Task: estimate the PBEsol result for the (110) Mo3C surface (space group P4/nmm, tetragonal).
Answer: vacuum work function 4.67 eV

Task: estimate the r²SCAN result for the (0001) V3Ge2C2 surface (space group R-3m, rhombohedral).
Answer: vacuum work function 5.50 eV

Task: estimate the r²SCAN result for the (102) surface of NiPd3 (space group P4/mmm).
Answer: vacuum work function 4.94 eV

Task: estimate the r²SCAN result for the (14-50) Ir4Zr3 surface (space group R-3, rhombohedral).
Answer: vacuum work function 4.27 eV

Q: What does r²SCAN give for the (112) MnFe2Si surface (space group P42/mmc, tetragonal)?
A: The vacuum work function is 4.13 eV.

Q: What does r²SCAN give for the (010) Al3FeMnSi surface (space group Amm2, orthorhombic)?
A: The vacuum work function is 4.30 eV.

Q: What does r2SCAN+rVV10 give for the (10-10) Mo3CsSe3 surface (space group P63/m, hexagonal)?
A: The vacuum work function is 2.80 eV.

Task: estimate the PBEsol result for the (221) Cr3Si-type AlMo3 surface.
Answer: vacuum work function 4.21 eV

Task: estimate the r²SCAN result for the (0001) surface of Fe2Ga (space group P6222).
Answer: vacuum work function 4.75 eV

Q: What does r²SCAN give for the (112) NbScN surface (space group P4/nmm, tetragonal)?
A: The vacuum work function is 3.03 eV.

Q: What does r²SCAN give for the (11-24) InRuLaH2 surface (space group P63/mmc, hexagonal)?
A: The vacuum work function is 3.57 eV.

Task: estimate the r²SCAN result for the (110) surface of MoSi2-type Zr2Pd (space group I4/mmm).
Answer: vacuum work function 3.75 eV